Computed values

AgCrP2Se6 (C2, #5) / r2SCAN+rVV10 / volume: 23.3 A^3/atom
ordered AlP0.75As0.25 (R3m, #160), ε = -3% along [1-100], all other strain components zero / SevenNet-l3i5 (machine-learned potential) / E_strain: 9.035 meV/atom / applied uniaxial stress (σ > 0 for tension): -4.605 GPa
ordered Sc0.25Ga0.25Al0.5N (P4mm, #99), uniaxial strain ∥ [100]: -1% / GGA-PBE / E_strain: 1.265 meV/atom / applied uniaxial stress (σ > 0 for tension): -4.087 GPa
MnNBr (Cmmm, #65), external pressure of 6 GPa / revPBE / N(E) within ~0.2 eV of E_F: 0.427 states/eV per atom / spin polarization near E_F: 60.01 % / largest single-site spin moment (m_max): 3.316 Bohr magnetons
ordered Ga0.75Al0.25N (P-43m, #215), ε = +1% along [111], all other strain components zero / GGA-PBE (remark: without LO-TO splitting) / highest optical phonon frequency at Γ: 670 cm^-1
InAl2P2As (P3m1) / TPSS / formation energy per atom: -0.43 eV per atom
Ti3Co3Si2Ge (P-6, #174) / GGA-PBE / volume: 13.2 A^3/atom
FeRu3Zn2Pb2 (I4mm, #107) / LDA / DOS(E_F): 0.943 states/eV per atom / spin polarization near E_F: -50.19 % / largest single-site spin moment (m_max): 2.419 Bohr magnetons
Fe7Co (Cmmm, #65) / MEAM (force field) / lowest zone-centre optic mode frequency (negative when imaginary): 40.51 cm^-1
PdNi2 (C2/c) / PW91 / N(E) within ~0.2 eV of E_F: 1.624 states/eV per atom / spin polarization near E_F: -78.60 % / largest single-site spin moment (m_max): 0.704 Bohr magnetons
ordered BaHf0.5Zr0.5O3 (P4/mmm, #123) / GGA-PBEsol / volume: 14.4 A^3/atom
Y2LuMn3O9 (P63cm, #185) / PBE+U / volume: 12.6 A^3/atom